Computed values

[WC] Cd₂MgS₃ [Pmn2₁, no. 31], (100) slab, 6.1 Å thick: computed band gap = 2.37 eV
[DFT-HSE06] AlBN₂ [P3m1, no. 156], (11-20) slab, 4.3 Å thick: computed band gap = 3.15 eV
[DFT-r2SCAN] CdGeHf2Cl12 [R-3m]: computed band gap = 3.79 eV
[HSE06@PBE] Mo₂WS₆ [Cm, no. 8], sheet, layer count 1: computed band gap = 2.24 eV
[DFT-PBE] TiZr₂HfO₈ [P-42m, no. 111]: computed band gap = 3.36 eV
[DFT-PBE] WTaN₂ [P3m1, no. 156], (11-20) slab, 4.5 Å thick: computed band gap = 0.00 eV
[DFT (LDA)] Al₃Ni₂Co [P-3m1, no. 164], (10-10) slab, 3.5 Å thick: computed band gap = 0.00 eV
[HSE06@PBE] LiNa₃H₈O₄Cl₄ [C2/m, no. 12]: computed band gap = 6.38 eV